Simulation summary

Cu2CdHfSe2Te2 (Fmm2)
functional: r2SCAN meta-GGA
formation energy from the elements: -0.6 eV/atom

In2 Ir1 La1 (Cmcm, #63)
functional: DFT-LDA
density of states N(E) averaged over approximately EF ± 0.4 eV: 0.524 states/eV per atom

Nb1 Ni4 (I4/m, #87)
functional: MACE-MPA-0 (machine-learned potential)
remark: without LO-TO splitting
top zone-centre optical mode: 220 cm⁻¹

Au1 Ba2 Cu1 O4 (C2/m, #12)
functional: DFT (PBEsol)
remark: doubtful
electron effective mass m*: 1.78 m0

Rb2H2Te (C2/c)
functional: DFT-LDA
calculated band gap: 3.0 eV

PrSeF (P4/nmm), on the lattice of PrSF
functional: SevenNet-l3i5 (machine-learned potential)
frequency of the lowest Γ-point optical mode (negative values denote imaginary frequencies): 84.34 cm⁻¹

Cu4 Pd1 Y1 (R3m, #160)
functional: r²SCAN+SOC
V/N: 15 Å^3/atom

AgAuS (P21/m), +2% biaxial strain in the (100) plane, other dimensions held
functional: r²SCAN+D3(BJ)
calculated band gap: 0.6 eV

Co2 Mn1 Ta2 V1 (C2/m, #12)
functional: DFT (PBEsol)
total magnetic moment per atom: 0.2 μ_B/atom

ScSbSe (I4/mmm)
functional: DFT-LDA
formation energy from the elements: -1.1 eV/atom

Ni3 Pd1 (I4/mmm, #139)
functional: DFT (PBEsol)
frequency of the lowest Γ-point optical mode (negative values denote imaginary frequencies): 158.6 cm⁻¹

Hg2 Mg4 Se1 Te5 (P3m1, #156), [11-20] axis strained uniaxially by +1.6%
functional: DFT (PBEsol)
remark: without LO-TO splitting
top zone-centre optical mode: 292 cm⁻¹

Ge1 Nb1 Pd1 (I4mm, #107)
functional: r²SCAN+SOC
density of states N(E) averaged over approximately EF ± 0.2 eV: 0.657 states/eV per atom
⟨vF⟩: 3.519 10⁵ m/s

Mg1 Ni1 (P4/mmm, #123)
functional: r2SCAN meta-GGA
frequency of the lowest Γ-point optical mode (negative values denote imaginary frequencies): 281.6 cm⁻¹

S1 Se2 Te1 Zn4 (Pm, #6)
functional: DFT (PBEsol)
aggregate shear-wave velocity VS: 2.295 km s⁻¹
Debye temperature derived from elastic moduli: 269.2 K

Pb1 Se4 Sn2 Zn1 (Cm, #8)
functional: DFT-LDA
remark: doubtful: the gap is so narrow that the bands may be inverted
directionally averaged hole effective mass (harmonic mean): 0.228 m0

Sn1 Sr4 Te5 (I4/mmm, #139)
functional: optB86b-vdW
remark: doubtful: it includes the strain energy of another functional's geometry
formation energy from the elements: -1.5 eV/atom

Ag1 Ba1 Li1 Se4 V1 (I-4, #82)
functional: PET-OMat-S (machine-learned potential)
frequency of the lowest Γ-point optical mode (negative values denote imaginary frequencies): 23.90 cm⁻¹

Eu1 Mn2 P2 (P-3m1, #164)
functional: LDA+U
density of states N(E) averaged over approximately EF ± 0.2 eV: 0.742 states/eV per atom
spin polarisation in the vicinity of the Fermi level: -1.87 %
maximum local spin moment: 6.657 Bohr magnetons

C1 Fe1 Mg1 Ni2 (P4/mmm, #123), [100] axis strained uniaxially by -0.5%
functional: r2SCAN meta-GGA
remark: doubtful
frequency of the lowest Γ-point optical mode (negative values denote imaginary frequencies): 141.8 cm⁻¹

F4 La1 Lu3 Se4 (Imm2, #44)
functional: r2SCAN meta-GGA
V/N: 18 Å^3/atom

B1 Mg3 N3 (P4/mmm, #123), [110] axis strained uniaxially by -1.2%
functional: DFT (PBEsol)
remark: without LO-TO splitting
top zone-centre optical mode: 1743 cm⁻¹

As2 Pt1 (Pa-3, #205)
functional: r2SCAN meta-GGA
remark: without LO-TO splitting
top zone-centre optical mode: 288 cm⁻¹

K3Rh3TeSe5 (Cm)
functional: DFT (PBEsol)
remark: doubtful
low-frequency dielectric constant: 15

Ca1 Mg3 (P6_3/mmc, #194), at the lattice parameters of Mg3Y
functional: HSE06 hybrid DFT
calculated band gap: 0.0 eV

HfVPd2Si4 (P4/mmm)
functional: HSE06 hybrid DFT
density of states N(E) averaged over approximately EF ± 0.2 eV: 0.394 states/eV per atom
elastic tensor component C11: 192.5 GPa
elastic tensor component C12: 156.8 GPa
elastic tensor component C13: 144.4 GPa
elastic tensor component C33: 202.1 GPa
elastic tensor component C44: -20.03 GPa

Ba2Te2SeS (P1)
functional: r2SCAN meta-GGA
remark: doubtful: the k-mesh, or the interpolation on it, may be too coarse
average nearest-neighbor distance: 2.835 angstrom
mean nearest-neighbour (NN) separation for selenium: 2.684 angstrom
mean nearest-neighbour (NN) separation for tellurium: 2.575 angstrom

CrRu2Pb (R-3m)
functional: optB86b-vdW
remark: doubtful: it includes the strain energy of another functional's geometry
formation energy from the elements: 0.3 eV/atom

Hg2 Mg1 S1 Se2 (P3m1, #156)
functional: HISS
calculated direct band gap: 0.837 eV
directionally averaged hole effective mass (harmonic mean): 0.250 m0

Ti1 W1 (Cmmm, #65)
functional: PET-OMAD-S (machine-learned potential)
remark: without LO-TO splitting
top zone-centre optical mode: 236 cm⁻¹

C1 Ge1 Si2 (I-42d, #122), (001)-plane biaxial strain: -0.75%
functional: r2SCAN meta-GGA
calculated direct band gap: 0.863 eV

Cs2CaMgSb2 (P-4m2)
functional: PET-MAD-S 1.6 (machine-learned potential)
frequency of the lowest Γ-point optical mode (negative values denote imaginary frequencies): 48.31 cm⁻¹
average κL at room temperature: 1.483 W/m·K
in-plane (⊥ c) lattice thermal conductivity at room temperature: 1.739 W/m·K
c-axis lattice thermal conductivity at room temperature: 0.971 W/m·K
average lattice thermal conductivity of the isotopically pure crystal at room temperature: 1.491 W/m·K